Within hybrid DFT (HSE06), Zn at the Li position (Zn(Li)) in Ca₂LiNTe (P4/mmm) (site fraction 1/6) is found to have a calculated max. energy gap near E_F of 1.294 eV and a calculated HOMO-LUMO gap of 0.000 eV.
Within PBEsol+DMFT, a (1 1 0)-oriented surface of Co₅Mn (P4/mmm) (3.4 Å thick layer) is found to have a largest long-lived d-shell local moment in the paramagnetic state of 3.753 μB and a largest instantaneous d-shell magnetic moment of 3.866 μB.
Within hybrid DFT (HSE06), a neutral vacant O site (Va(O)) (next to 1 Ru) in FeRuSr₄O₈ (Cmmm) (28-atom simulation cell) is found to have an electronic DOS in a window of about ±0.4 eV centered on the Fermi energy of 0.014 states/eV per atom, a total spin magnetic moment of the cell of 16 μB and a largest on-site spin moment of 4.092 μB.
Within rigid-ion Morse (force field), Zn₄SiGe₃O₁₂ (Cm) is found to have a highest phonon frequency at q = 0 for the cell used in the calculation of 1063 cm⁻¹.
Within DFT (r2SCAN), Ta4WMo5 (P4/mmm) is found to have an electronic DOS in a window of about ±0.4 eV centered on the Fermi energy of 0.595 states/eV per atom.
Within DFT (PBEsol), W substituting for Ta in K3HfTa2O9 (P-3m1) (1 in 6) is found to have an energy of substitution of 0.39 eV.
La₆As₃BiSb₂ (C2/m) was studied in WC, where its electronic DOS in a window of about ±0.4 eV centered on the Fermi energy equals 0.194 states/eV per atom.
Ba3SrBi2S (Immm) was studied in hybrid DFT (HSE06) (remark: doubtful: the cell and its end members may not have kept one structure), where its mixing enthalpy with respect to I4/mmm Sr₄Bi₂S and I4/mmm Ba₄Bi₂S equals -29.48 meV atom⁻¹.
A (11-20)-oriented surface of Cr₄V₃ (R3m) (10.1 Å thick layer) was studied in DFT (PBEsol), where its electronic DOS in a window of about ±0.2 eV centered on the Fermi energy equals 0.929 states/eV per atom.
The (001) surface of PtCu (I41/amd) (9.5 Å film) was studied in DFT (PBEsol), where its surface energy γ equals 2.14 J m⁻².
A neutral vacant H site (Va(H)) (site 1 of 2) in Li₂H₄O₂BrI (Pmm2) (40-atom simulation cell) was studied in PBEsol+SOC, where its total spin magnetic moment of the cell equals 0.981 μB, its largest on-site spin moment equals 0.318 μB and its largest single-atom μ_orb (magnitude) equals 0.063 μB.
Within DFT (r2SCAN), Cr substituting for Si (site 5 of 5) in 15R-SiC (R3m) (1 in 35) is found to have a unit cell dimension a of 3.083 angstrom, a lattice constant c of 37.82 angstrom, a ⟨d⟩ from the doped site to its 4 NNs of 1.950 angstrom and a lattice volume change on a per-atom basis of 0.405 %.
Al₄Ru₅W (P4/mmm) was studied in DFT (PBEsol) (remark: without LO-TO splitting), where its highest phonon wavenumber at q = 0 (without LO–TO splitting) equals 347 cm⁻¹.
Within hybrid DFT (HSE06), a (1 1 0)-oriented surface of CoRh₄Ir₅ (P4/mmm) (7.6 Å thick layer) is found to have a calculated band gap of 0.00 eV.
Within DFT (PBEsol), Al₃CuNiPdZr₃ (P-6) is found to have an electronic DOS in a window of about ±0.4 eV centered on the Fermi energy of 0.639 states/eV per atom.
Mo at the W position (Mo(W)) (15-fold site) in CoW₃B₃ (Cmcm) (site fraction 1/18) was studied in OFR2 (remark: doubtful: it includes the strain energy of another functional's geometry), where its energy of substitution equals -0.20 eV.
Within PET-OMat-S (machine-learned potential), Nb₂TiZr₃Sb₂ (I4mm) is found to have an E_f of -0.35 eV atom⁻¹.
Pt₂IrY₃Mg₃ (P-62m) was studied in hybrid DFT (HSE06) (remark: doubtful: it includes the strain energy of another functional's geometry), where its E_f equals -0.94 eV atom⁻¹.
Within DFT (r2SCAN), a (10-10)-oriented surface of Sn₃Pt₂Sc₃ (P-62m) (6.4 Å thick layer) is found to have a calculated band gap of 0.00 eV.
A neutral vacant Ca site (Va(Ca)) in In₅AgCa₂ (I4/mmm) (32-atom simulation cell) was studied in DFT (r2SCAN), where its average outward breathing displacement of the defect's nearest neighbours equals -0.118 angstrom and its largest displacement of a host atom equals 0.137 angstrom.
Within r²SCAN+D3(BJ), the (110) surface of Nb3Ag2 (I4/mmm) (9.5 Å film) is found to have a calculated band gap of 0.00 eV.
KInGe2O6 (C2/c) was studied in HISS, where its calculated band gap equals 5.42 eV.
A neutral vacant Se site (Va(Se)) (site 3 of 3) in SnSc₆Se₅ (C2/m) (36-atom simulation cell) was studied in BEEF-vdW, where its electronic DOS in a window of about ±0.4 eV centered on the Fermi energy equals 0.582 states/eV per atom.
BaIrNiZn (R3m) was studied in DFT (r2SCAN), where its electronic DOS in a window of about ±0.4 eV centered on the Fermi energy equals 0.605 states/eV per atom.